When Rh5NiPt4Co4 (Pm) is calculated with SevenNet-l3i5 (machine-learned potential), the bulk modulus B_0 is 251 GPa.
When CaLa3Fe4O12 (Pm) is calculated with GGA-PBEsol, the average DOS within approximately ±0.4 eV of the Fermi level is 0.484 states/eV per atom, the spin polarization around the Fermi energy is -60.87 % and the maximum site-projected spin moment is 2.548 μB.
When the neutral arsenic vacancy (VAs) (site 7 of 8) in ordered In0.625Al0.375As (Cm) (32-atom supercell) is calculated with r²SCAN, the theoretical HOMO-LUMO gap is 0.000 eV.
When neutral interstitial phosphorus (P_i) in Ga3P2As (C2/m) (36-atom supercell) is calculated with HSE06, the theoretical max. energy gap near E_F is 0.444 eV and the theoretical HOMO-LUMO gap is 0.000 eV.